Calculated properties

Ruddlesden-Popper Ba4Zr3O10 (stress-free) was studied in PBEsol (remark: not checked against measurements), where its energy relative to 3 perovskite BaZrO3 + 1 rock-salt BaO equals -207.1 meV per formula unit.